First-principles data

## VIrSi in F-43m
DFT-r2SCAN results
DOS effective mass m_d* of the conduction band: 0.87 m₀
effective density of states at the conduction band edge at room temperature: 2e+19 cm^-3
energy offset of the second conduction band from the first: 1.30 eV
effective hole mass: 0.89 m₀
hole DOS mass m_dh: 4.3 m₀
valence band effective density of states N_v at room temperature: 2.3e+20 cm^-3

## C12H36I4O6S6Zn in R-3
r2SCAN+rVV10 results
DOS effective mass m_d* of the conduction band: 17 m₀
effective density of states at the conduction band edge at room temperature: 1.8e+21 cm^-3
energy offset of the second conduction band from the first: 2.05 eV
hole DOS mass m_dh: 19 m₀
valence band effective density of states N_v at room temperature: 2.1e+21 cm^-3
energy separation between the two highest valence bands: 0.35 eV

## Ba7MnFe6F34 in C2/m
r2SCAN+U results
DOS effective mass m_d* of the conduction band: 20 m₀
effective density of states at the conduction band edge at room temperature: 2.2e+21 cm^-3
separation between the lowest conduction band and the next one of the same spin: 0.00 eV
energy distance to the bottom of the conduction band of opposite spin: 0.10 eV
hole DOS mass m_dh: 13 m₀
valence band effective density of states N_v at room temperature: 1.2e+21 cm^-3

## Tl2HfI6 in R-3
r2SCAN+rVV10 results
DOS effective mass m_d* of the conduction band: 4.4 m₀
effective density of states at the conduction band edge at room temperature: 2.3e+20 cm^-3
energy offset of the second conduction band from the first: 0.00 eV
effective hole mass: 1.1 m₀
hole DOS mass m_dh: 3.9 m₀
valence band effective density of states N_v at room temperature: 1.9e+20 cm^-3

## C18H12Cl3OP in P-1
r2SCAN+rVV10 results
DOS effective mass m_d* of the conduction band: 6.9 m₀
effective density of states at the conduction band edge at room temperature: 4.6e+20 cm^-3
energy offset of the second conduction band from the first: 0.01 eV
effective hole mass: 7.2 m₀
hole DOS mass m_dh: 6.4 m₀
valence band effective density of states N_v at room temperature: 4.1e+20 cm^-3

## K6HgSe4 in P6_3mc
r2SCAN+rVV10 results
DOS effective mass m_d* of the conduction band: 0.32 m₀
effective density of states at the conduction band edge at room temperature: 4.5e+18 cm^-3
energy offset of the second conduction band from the first: 0.96 eV
effective hole mass: 2.1 m₀
hole DOS mass m_dh: 2.6 m₀
valence band effective density of states N_v at room temperature: 1.1e+20 cm^-3

## Cs4Ce3YS8 in R-3m
r2SCAN+rVV10 results
DOS effective mass m_d* of the conduction band: 0.87 m₀
effective density of states at the conduction band edge at room temperature: 2e+19 cm^-3
separation between the lowest conduction band and the next one of the same spin: 0.00 eV
energy distance to the bottom of the conduction band of opposite spin: 0.03 eV
hole DOS mass m_dh: 17 m₀
valence band effective density of states N_v at room temperature: 1.7e+21 cm^-3

## FeAlCrO4 in C2/c
r2SCAN+U results
DOS effective mass m_d* of the conduction band: 0.69 m₀
effective density of states at the conduction band edge at room temperature: 1.4e+19 cm^-3
separation between the lowest conduction band and the next one of the same spin: 0.18 eV
energy distance to the bottom of the conduction band of opposite spin: 0.65 eV
effective hole mass: 6.8 m₀
hole DOS mass m_dh: 8.0 m₀

## CdSO3 in R-3
DFT-r2SCAN results
DOS effective mass m_d* of the conduction band: 0.67 m₀
effective density of states at the conduction band edge at room temperature: 1.4e+19 cm^-3
energy offset of the second conduction band from the first: 0.79 eV
effective hole mass: 7.8 m₀
hole DOS mass m_dh: 12 m₀
valence band effective density of states N_v at room temperature: 1.1e+21 cm^-3

## KSr2TaO5 in Immm
DFT-r2SCAN results
DOS effective mass m_d* of the conduction band: 2.7 m₀
effective density of states at the conduction band edge at room temperature: 1.1e+20 cm^-3
energy offset of the second conduction band from the first: 0.00 eV
effective hole mass: 3.5 m₀
hole DOS mass m_dh: 7.3 m₀
valence band effective density of states N_v at room temperature: 5e+20 cm^-3

## Ba(O2)5 in P4/mcc
r2SCAN+rVV10 results
DOS effective mass m_d* of the conduction band: 2.1 m₀
effective density of states at the conduction band edge at room temperature: 7.4e+19 cm^-3
separation between the lowest conduction band and the next one of the same spin: 0.00 eV
energy distance to the bottom of the conduction band of opposite spin: 0.34 eV
effective hole mass: 3.7 m₀
hole DOS mass m_dh: 2.1 m₀

## NaFeP2O6F2 in P2_1/c
r2SCAN+U results
DOS effective mass m_d* of the conduction band: 26 m₀
effective density of states at the conduction band edge at room temperature: 3.3e+21 cm^-3
separation between the lowest conduction band and the next one of the same spin: 0.00 eV
effective hole mass: 21 m₀
hole DOS mass m_dh: 15 m₀
valence band effective density of states N_v at room temperature: 1.4e+21 cm^-3